{"compound": "GaAs(110) (clean surface)", "system": "surface Ga atom (bonded to 3 As, and to N of the adsorbate; 0.2 Å below the adsorbate-free surface's top heavy atom; one of 2 alike) beside intact adsorbed Zr(NMe2)4, coverage 0.74 per nm²", "method": "PBEsol ΔSCF on r2SCAN+rVV10 geometries", "remark": "its lab check passed, but had no case like this; its calibration, in a metal, may not carry over", "Ga 2p3/2 core ionization energy (relative to the vacuum level of the surface with no adsorbate, calibrated using one experimental peak) [eV]": 1121.63}
{"compound": "the aqueous cleavage of the Ge-Ge bond of Ge(GeH3)2(OH)-GeH3 (a cluster model of germanium) by water (helped by NH3)", "system": "3 further explicit waters, etchant at 1 mol/L, associative path", "method": "PBE0-D3(BJ)/SMD//B3LYP-D4", "remark": "this method missed its lab check; the change with temperature is unreliable; ωB97M-V's barriers for Ge and SiGe are far above those from measured etch rates", "log10 of the Eyring rate constant per bond (s⁻¹) at 80 °C and 1 M etchant": -4.9}
{"compound": "the gas-phase ligand exchange Ni(CH2CHCH2)Cp + SiH2I2 → NiCpI + SiH2ICH2CHCH2", "method": "ωB97X-D3(BJ)", "TS entropy at 298 K and 1 bar relative to separated reactants (singlet pathway, step 1 of 2) [J/(mol K)]": -184.5, "change in zero-point energy from the free reactants to the transition state of step 1 of 2 on the singlet surface [kJ/mol]": 2.2}
{"compound": "a-In–Ga–Zn–O with cation ratio In:Ga:Zn = 2:3:1", "system": "In atom (neighbours O at 2.01, 2.07, 2.07, 2.24 and 2.44 Å; nearest metal Ga at 3.05 Å; 2.74 Å from the defect) at interstitial H (charge +1; as a hydroxyl; nearest metals Zn at 2.5 Å, Ga at 2.6 Å, In at 2.6 Å, In at 2.7 Å and In at 2.7 Å)", "method": "r2SCAN", "remark": "such values missed their lab check, which had only other elements; a learned potential made the glass", "indium-115 quadrupolar coupling C_Q [MHz]": 321, "electric field gradient asymmetry parameter": 0.50}
{"compound": "(101) surface of α-cristobalite SiO2 with a single-silanol density of 4.9 nm⁻²", "system": "O atom (in C7H9O3Ru; bonded to 2 O) of the adsorbed product of the step O-Ru(EtCp)* + O3 → O-Ru(EtCpO3)* (earlier: Ru(EtCp)(dmpd) binds at O-H and loses dmpd as Hdmpd; dmpd = 2,4-dimethylpentadienyl), coverage 0.61 per nm²", "method": "PBEsol ΔSCF on r2SCAN+rVV10 geometries", "remark": "its lab check passed, but had no case like this; the product may have lower forms; less sure, as electrons probably drifted into a level that the hole pulls down", "O 1s core ionization energy (relative to the vacuum level of the surface with no adsorbate, calibrated using one experimental peak) [eV]": 540.18, "XPS chemical shift of O 1s from the substrate component [eV]": 2.24}
{"compound": "Si–O bond cleavage in Si(OH)3-OSiH3 (a cluster model of SiO2) by H3PO4 together with H3O⁺ in aqueous solution", "system": "3 further explicit waters, etchant at 1 mol/L, its parts already together, associative path", "method": "ωB97M-V/C-PCM//B3LYP-D4", "remark": "this method missed its lab check; a lower path may exist", "Gibbs free energy barrier at 25 °C (largest rise from the reactants or any preceding minimum) [kJ/mol]": 91.6, "per-bond log10 TST rate (rate in s⁻¹) for 1 M preassociated etchant at T = 25 °C": -3.3}
{"compound": "bare monoclinic HfO2(001)", "system": "surface Hf atom (bonded to 4 O, and to O and C of the adsorbate; 0.7 Å below the adsorbate-free surface's top heavy atom) beside reacted AlMe2(OiPr) (split into C4H10AlO (on Hf and O) and CH3 (on Hf)), coverage 0.95 per nm²", "method": "r2SCAN ΔSCF on r2SCAN+rVV10 geometries", "remark": "its lab check passed, but had no case like this; the surface is metastable, as it has a lower form; other products may be lower; less sure for a transition metal in a compound", "XPS chemical shift of Hf 4f7/2 from the substrate component [eV]": 0.04, "initial-state Hf 4f7/2 chemical shift referenced to the substrate signal [eV]": -0.05, "Hf 4f7/2 core-level shift from the substrate line (final-state part only) [eV]": 0.09}
{"compound": "decomposition of Al(CH3)2Cl* to Al(CH3)Cl* + CH3* on Cl-covered Al/Co-terminated CoAl(110) at 6.6 Cl/nm²", "system": "0.91 nm² cell", "method": "harmonic transition-state theory on r2SCAN+rVV10//rev-vdW-DF2", "remark": "the same calculation in rev-vdW-DF2 missed its lab check on clean surfaces' barriers; the energy of spin polarization is rev-vdW-DF2's; the program warned about an electronic state; the layer rearranges into a higher form than its reference, and a lower one may exist; any barrier to entering the layer is left out; the slab's lower magnetic state isn't used; may be too fast, as any rise to the separated fragments isn't counted", "log₁₀ of the reaction probability per gas-surface collision at 300 °C, without blocking by the layer": -5.8}